Calculated properties

Q: What does HSE06@PBE give for SnGeS2 in Pmc21?
A: The theoretical Eg (direct) is 1.586 eV.

Task: estimate the DFT (PBE) result for orthorhombic TaVO₅ in Pmn2₁ (remark: doubtful: it includes the strain energy of another functional's geometry).
Answer: ΔEf -2.48 eV/atom

Q: What does DFT (PBE) give for tetragonal VRuN in I-4m2?
A: The average DOS within approximately ±0.4 eV of the Fermi level is 0.841 states/eV per atom.

Task: estimate the PBE0@PBE result for a sheet of In2Ga4SeS5 in Cm (2 layers).
Answer: theoretical Eg (direct) 3.067 eV

Q: What does DFT (PBE) give for the (001) face of orthorhombic titanium dioxide in Pnma (4.5 Å film)?
A: The average distance from each atom to its closest neighbor is 1.868 angstrom, the film thickness measured between the outermost atomic centers is 3.216 angstrom and the min. internuclear distance is 1.816 angstrom.

Task: estimate the DFT (r2SCAN) result for the (100) surface of TiSi in Cmmm (9.0 Å film) (remark: doubtful: it includes the strain energy of another functional's geometry).
Answer: surface energy 1.56 J/m2

Task: estimate the SevenNet-l3i5 (machine-learned potential) result for CoNiAsSb in P3m1 (remark: without LO-TO splitting).
Answer: highest Γ-point phonon frequency 255 cm-1

Q: What does DFT (PBEsol) give for monoclinic SrHfTaNbO₈ in Cm?
A: The crystallographic density Dx is 6.699 g/cc, the average distance from each atom to its closest neighbor is 1.965 angstrom, the lattice parameter along the a axis is 15.19 angstrom, the length of lattice vector b is 3.876 angstrom, the c-axis lattice parameter is 5.685 angstrom and the lattice angle β of the conventional cell is 98.34 degrees.